First-principles data

LAK ΔSCF on r2SCAN geometries gives an O atom (of a hydroxyl; neighbours Zn at 1.99 Å (which has 4 O), In at 2.18 Å (6 O), Zn at 2.31 Å (5 O); H at 0.978 Å; 0.98 Å from the defect) at interstitial H (charge +1; as a hydroxyl; nearest metals Zn at 2.3 Å, In at 2.5 Å, Zn at 2.6 Å, Ga at 2.6 Å and Zn at 2.8 Å) in a-InGaZnO$_4$ (remark: a learned potential made the glass; without the cell's charged background, about 0.2 eV higher per unit of positive charge) an O 1s core-level binding energy shift relative to the O average in the defect-free film of 1.38 eV.